Compound & Symmetry & Case & Theory & Ge–P distance to the 4 nearest P neighbors [angstrom] & Ge–P bond-stretching force constant (4 nearest P neighbours) [eV/Å²] \\
\hline
zinc-blende indium phosphide & No. 216 & germanium dopant on an indium site, in the q = +1 charge state & DFT (r2SCAN) & 2.39 & 5.5 \\